r2SCAN gives a complex of substitutional Ge on the Si site and substitutional N on the O site in quartz (SiO2) (P3221, trigonal) (charge -1, atom: O with 1 Si at 1.60 Å and 1 Ge at 1.79 Å, 1.8 Å from the defect) a ground-state Bader charge of O of -1.49 e and a Bader charge difference Δq of O (defective minus pristine crystal) of 0.14 e.